formula; system; functional; remark; core-level Cu 2p3/2 binding-energy shift (relative to the substrate's own line) [eV]
bare Cu2O(111); "surface Cu atom (bonded to O, and to C of the adsorbate; 0.6 Å below the adsorbate-free surface's top heavy atom) beside reacted Hf(MeCp)2Me(OMe) (split into C13H17HfO (on O) and CH3 (on Cu)), coverage 0.81 per nm²"; HSE06 ΔSCF on r2SCAN+rVV10 geometries; "its lab check passed, but had no case like this; another termination may be more stable; the surface is metastable, as it has a lower form; includes a rearrangement of the slab; other products may be lower; less sure for a transition metal in a compound"; -0.04